First-principles data

MnCu5 (space group C2/m, monoclinic) was studied in r2SCAN, by a search for non-collinear orders, where its net moment with spins free to turn equals 4.12 μB per formula unit.
double perovskite Ba2MnWO6 was studied in r2SCAN+U, by a search for non-collinear orders, where its net moment with spins free to turn equals 0.00 μB per formula unit.